Calculated properties

With PET-MAD-S 1.6 (machine-learned potential), we obtain for Zn2SO [Pmc21] a ΔH_mix relative to ZnO (P63mc) and ZnS (P63mc) of 74.39 meV per atom.